Simulation summary

Task: estimate the GGA-PBE result for monoclinic Cu3TaAs2I2 in Cm, monoclinic (remark: doubtful: it includes the strain energy of another functional's geometry).
Answer: formation energy -0.01 eV per atom

Task: estimate the PET-OMat-S (machine-learned potential) result for RuCo2Si6 in P-3m1.
Answer: formation energy -0.38 eV per atom

Task: estimate the PET-OMAD-S (machine-learned potential) result for Ag6AlSb in Pmm2.
Answer: formation energy -0.02 eV per atom

Q: What does GGA-PBE give for antiperovskite Sc3AlC?
A: The formation energy is -0.62 eV per atom.

Task: estimate the MACE-MPA-0 (machine-learned potential) result for trigonal VReS3Te in P3m1, trigonal (remark: doubtful: it includes the strain energy of another functional's geometry).
Answer: formation energy -0.39 eV per atom

Task: estimate the GGA-PBEsol result for monoclinic SiGeP2O in P2_1, monoclinic.
Answer: formation energy -0.61 eV per atom

Task: estimate the PET-OMat-S (machine-learned potential) result for Mn3Co3Al2 in P-4m2.
Answer: formation energy -0.18 eV per atom

Q: What does GGA-PBE give for monoclinic VOs6B3 in Cm, monoclinic?
A: The formation energy is -0.09 eV per atom.

Q: What does GGA-PBE give for monoclinic IrPt2Te6 in C2/m, monoclinic?
A: The formation energy is -0.38 eV per atom.

In the lab, Ag2CrO4 (Pnma) shows a formation enthalpy of -176.2 kcal/mol (298 K).
Q: What does GGA-PBE give for Ag2CrO4 in Cmcm (remark: doubtful: it includes the strain energy of another functional's geometry)?
A: The formation energy is -1.04 eV per atom.

Q: What does optB88-vdW give for monoclinic CrMnPt2Cd2 in Pm, monoclinic (remark: doubtful: it includes the strain energy of another functional's geometry)?
A: The formation energy is 0.07 eV per atom.

Task: estimate the DFT-LDA result for trigonal InGa3Se4 in P3m1, trigonal.
Answer: formation energy -0.53 eV per atom